Crystal & Space group & System & Method & Result \\
\hline
Sr₁₁Pb₄Ti₁₀O₃₅ & I4 & (1 1 0) facet & r2SCAN & surface energy σ 1.04 J/m² \\
TlAgMgHgSe₄ & I4̄ & - & r2SCAN & formation energy from the elements -0.54 eV/atom \\
Cu₂WTe₄ & I4̄3m & - & HSE06 & computed energy gap 1.08 eV \\
ThCo & Cmcm & - & r2SCAN & ρ_calc 11.83 g/cm^3; decomposition energy ΔEd (compound minus competing phases) -55 meV atom⁻¹; crystal binding energy relative to isolated atoms 5.50 eV/atom; electronic DOS g(EF) 0.65 per eV per atom \\